Calculated properties

monoclinic HfO2 (P21/c), interstitial H next to interstitial N, charge 0, C1 symmetry; HSE06 at r2SCAN's lattice; H...O separation between the hydrogen of the defect and the closest acceptor it points towards: 1.826 Å; N–H bond length at the defect: 1.014 Å